{"compound": "hydroxylated α-cristobalite SiO2(101) (single silanols, 4.9 OH/nm²)", "system": "reaction In-O-H* + SiMe3(NMe2) → In-O-SiMe3* + HNMe2 (next cycle's ligand exchange; following O-H* + InMe3 → O-InMe2* + CH4 and then O-InMe2* + H2O → O-InMe(OH)* + CH4 and then O-InMe(OH)* + H2O → O-In(OH)2* + CH4; the grafted In is bonded to one O and one OH of the surface), 1.63 nm² supercell", "method": "r2SCAN+rVV10", "remark": "the starting surface has a lower form", "change in the cell's outward dipole (after the step, with any gaseous product gone, from the surface before the step) [e Å]": 0.11}